DFT results

DFT (r2SCAN) gives (111) cleavage through a layer of interstitial F in elemental silicon (Si) (Fd3̄m) (F coverage 1.95 atoms nm⁻² or 1 per 4 primitive 1×1 cells, no net cell charge, cleavage through a 2.36 Å interlayer gap, F on the relaxed free surface after separation) a Bader charge of F of -0.86 e, a shortest F-Si distance of 1.615 Å, a height of F above the outermost host atom of 1.21 Å and a magnetic moment of F of 0.00 μB.
DFT-PBEsol predicts that C interstitial at the 60° 1/2⟨110⟩ dislocation in elemental rhodium (Rh) (Fm3̄m) (1/2⟨110⟩(111) slip system, dislocation line along ⟨110⟩, one defect every 8.0 Å along the dislocation) (remark: the same calculation in r2SCAN missed its lab check in other metals) has a binding energy to the dislocation (positive if they attract) of 0.74 eV.
B2GP-PLYP-D3(BJ)//ωB97X-D3(BJ) predicts that OsBr₂⁻ formation by electron attachment to gas-phase OsBr₃ with loss of a neutral bromine atom (remark: not checked against measurements) has a thermochemical threshold energy at 0 K of -0.14 eV.
rev-vdW-DF2 predicts that CH₃CHC(O)CHCCHCHC on Ru(0001) (remark: this method missed its lab check) has a formation energy (against CH4(g), H2O(g) and H2(g)) of 6.20 eV.
DFT (r2SCAN) gives Al on W's site in a stack of orthorhombic Hf0.5Zr0.5O2 between W(001) electrodes with 6.0 more O per nm² (interface 1, electrode-side interfacial plane, coordination 2 O + 6 W, 7.5×10^13 cm^-2) (remark: one site in one model; only its sign was checked against measurements) a shift of the electron barrier (positive if the effective work function rises) of -0.14 eV.
r2SCAN-D4//ωB97X-D3(BJ) predicts that gaseous TiCl2(NMe2)⁻ (triplet, anion of: dichloro(dimethylamido)titanium) (remark: the singlet is spin-contaminated, so the true gap may differ much) has an electronic energy of the singlet relative to the triplet of 0.16 eV.
ωB97M-V//ωB97X-D3(BJ) gives gaseous RhBr(CO)2 (name: bromodicarbonylrhodium) a Rh 4d share of the orbital emptied by vertical ionization of 77 %, a Rh 5s share of the orbital emptied by vertical ionization of 11 %, a Br 4p share of the orbital emptied by vertical ionization of 7 % and a root-mean-square radius of the orbital emptied by vertical ionization of 1.3 Å.
r2SCAN molecular dynamics gives the recoil ejection of Au from the surface of uncovered Au(111) substrate (outermost Au atom (9 Au–Au bonds to the surface) given a recoil energy of 4.587 eV along the outward normal, 0.87 nm² cell, 0 K, single trajectory) a kinetic energy of the Au along the normal (at 24.65 fs) of 4.36 eV, a kinetic energy of the Au along the normal (at 51.46 fs) of 3.79 eV, a kinetic energy of the Au along the normal (at 75.64 fs) of 3.14 eV, a kinetic energy of the Au along the normal (at 108.41 fs) of 2.28 eV, a kinetic energy of the Au along the normal (at 144.41 fs) of 1.53 eV and a kinetic energy of the Au along the normal (at 192.41 fs) of 0.90 eV.
transition-state theory on PBEsol with r2SCAN+rVV10's prefactor predicts that a single Cu adatom on a pseudomorphic Cu monolayer on Mo(110) (remark: not checked against measurements; it's partly embedded in the top layer; the added element's arrangement is assumed; the prefactor is assumed, and may be tenfold off) has a rate per path of exchange with a surface atom (25 °C) of 2.2e+10 s⁻¹, a rate per path of exchange with a surface atom (100 °C) of 6.3e+10 s⁻¹ and a rate per path of exchange with a surface atom (250 °C) of 2.2e+11 s⁻¹.
PBE0-D3(BJ)//ωB97X-D3(BJ) predicts that the gas-phase dissociative electron attachment e⁻ + GeMe2Cl → GeMe2 + Cl⁻ (remark: not checked against measurements; a structure keeps a stray imaginary mode) has a thermochemical threshold energy at 0 K of -0.26 eV.
DFT (r2SCAN) predicts that a N interstitial in monoclinic zirconium(IV) oxide (P2₁/c) (defect charge of +3) (remark: such values missed their lab check) has an initial-state O 1s binding-energy shift from the perfect crystal (one atom 1.3 Å from the defect's centre, the lower in value of 2 sorts there) of 4.71 eV, an initial-state O 1s binding-energy shift from the perfect crystal (one atom 1.3 Å from the defect's centre, the higher in value of 2 sorts there) of 5.00 eV, an initial-state O 1s binding-energy shift from the perfect crystal (one atom 2.4 Å from the defect's centre) of 0.49 eV, an initial-state O 1s binding-energy shift from the perfect crystal (one atom 2.5 Å from the defect's centre, the lower in value of 2 sorts there) of 0.39 eV, an initial-state O 1s binding-energy shift from the perfect crystal (one atom 2.5 Å from the defect's centre, the higher in value of 2 sorts there) of 0.53 eV and an initial-state O 1s binding-energy shift from the perfect crystal (one atom 2.7 Å from the defect's centre) of 0.62 eV.
r2SCAN+rVV10 gives the band of the bend of OH bonded to Hf (one mode per cell) at the reacting site before the step OH* + CF3COOH → O2CCF3* + H2O on OH-covered monoclinic HfO₂(1̄11) (2.3 terminal OH nm⁻², 2.3 bridging OH nm⁻²) (cell area 1.3 nm²) (remark: not checked against measurements) an infrared intensity (per cell, field normal to the surface) of 26 km/mol.
HISS predicts that Cl_O in amorphous Ga-Zn oxide (Ga:Zn = 1:1) (at the oxygen site bound to gallium at 1.84 and 1.89 Å and to zinc at 1.91 Å before defect formation) (remark: a learned potential made the glass; not checked against measurements; one site in one model) has a reaction energy of filling the O vacancy (negative if favourable) (from ½Cl2, charge 0 when empty and +1 when filled, Fermi level at the conduction band minimum) of -1.12 eV and a reaction energy of filling the O vacancy (negative if favourable) (from ½Cl2, charge +2 when empty and +1 when filled, Fermi level at the conduction band minimum) of -3.20 eV.
scalar-relativistic PBE0 gives a free pair of neutral manganese and nickel atoms (lowest-lying state found, measured from the free-atom dissociation limit) (remark: not checked against measurements) an interaction energy (0.6 Å apart) of 581.7 eV, an interaction energy (0.7 Å apart) of 320.0 eV, an interaction energy (0.8 Å apart) of 186.0 eV, an interaction energy (0.9 Å apart) of 110.3 eV, an interaction energy (1 Å apart) of 65.64 eV and an interaction energy (1.1 Å apart) of 39.54 eV.
r2SCAN on r2SCAN+rVV10 geometries gives a surface Al atom (bonded to 3 O, and to O of the adsorbate; 0.4 Å above the adsorbate-free surface's top heavy atom) beside reacted CF3COOH (split into C2F3O2 (on Al) and H (on O)) on bare α-Al2O3(0001) (coverage 0.73 per nm²) (remark: other products may be lower) a Bader charge of Al (ground state) of 2.49 e and a Bader charge of Al (with the core hole, counting its charge) of 2.98 e.
r2SCAN with HSE06 band edges + a polaron self-interaction correction gives a H substitutional on O in B-diniobium pentoxide (8f site coordinated to 2 Nb atoms, average bond length 1.94 Å, growth conditions giving the lowest formation energy, with H and O chemical potentials of -0.71 and -3.19 eV referenced to the elemental phases) (remark: not checked against measurements) a formation energy with Fermi level at valence band top (charge 0) of 1.95 eV.
optB88-vdW//rev-vdW-DF2 gives the elementary step cyclo[CH(CH₂CH₃)CH₂CH₂CH₂CH₂]* → cyclo[C(CH₂CH₃)CH₂CH₂CH₂CH₂]* + H* on the Ir(211) surface (remark: not checked against measurements) a reaction energy (each species adsorbed separately) of -0.51 eV.
ωB97M-V//ωB97X-D3(BJ) predicts that GeF₂⁻ formation by electron attachment to gas-phase GeF₃ with loss of a neutral fluorine atom (remark: not checked against measurements) has a thermochemical threshold energy at 0 K of 2.06 eV.
DFT (r2SCAN) gives the polar Pca2₁ phase of Hf₀.₅Zr₀.₅O₂ with 12.5 cat.% La and 6.25 cat.% W (σ = 0, single SQS configuration, Hf₁₃Zr₁₃La₄W₂O₆₄) (remark: not checked against measurements) a lattice constant a of 5.373 Å, a lattice constant b of 5.128 Å and a lattice constant c of 5.165 Å.
HSE06-D3(BJ)//r2SCAN+rVV10 gives the reaction Mo(CO)6 → Mo(CO)5* + CO at a full inhibitor layer of butyltrihydroxysilane (bound by Si(nBu)(OH)3 + H* → SiC4H11O2* + H2O; 2.8 per nm²) on amorphous SiO₂ with 4.1 OH/nm² (1.45 nm² supercell) (remark: not checked against measurements; one patch of a glass that a learned potential made; the slab has a lower form) a reaction energy (from the separated reactants to the adsorbed products) of 1.20 eV and a reaction energy (from the separated reactants to the separated products) of 1.57 eV.
DFT (r2SCAN) gives a F interstitial in cobalt monosilicide (CoSi) (P2₁3) (remark: it's magnetic in only some functionals) a relaxation volume (216-site supercell) of 16.1 Å³, a distance from the defect atom to the nearest Si atom of 1.68 Å and a Bader charge of the F defect atom of -0.95 e.
PBEsol + Landauer transport gives P occupying Si sites at a symmetric tilt boundary in C11b MoSi₂ (boundary plane (112), tilt axis [11̄0]) (1.22 at/nm² of solute) (remark: the same calculation in r2SCAN missed its lab check on pure metals' clean boundaries; may not be converged; sensitive to the cell, as the crystal has few channels) a specific resistance added to the clean boundary's of -3.7 fΩ m², a specific resistance of 10.0 fΩ m², a mean electron reflection probability of 59.1 % and a Landauer conductance per area of 0.05903 ×10¹⁵ S/m².
rev-vdW-DF2 predicts that *SiClN(CH₃)₂ → *N(CH₃)₂ + *SiCl on the Si-terminated (101̄2) facet of TaSi₂ (remark: not checked against measurements) has a reaction energy (each species adsorbed separately) of -0.21 eV.
ωB97X-D3(BJ) predicts that gaseous IrO(OH)2⁻ (singlet, anion of: dihydroxooxoiridium) (remark: a ground state's spin is unsure) has a zero-point energy of 0.829 eV, a lowest harmonic wavenumber of 188 cm-1 and a highest harmonic wavenumber of 3904 cm-1.